First-principles data

crystal	symmetry	system	theory	electronic density of states near the Fermi level (within about 0.2 eV) [states/eV per atom]	strain energy [meV/atom]	σ (uniaxial, tension positive) [GPa]
InGaNAs	P3m1	+3% [0001] uniaxial strain	PBE+D3(BJ)	0.126	7.887	4.343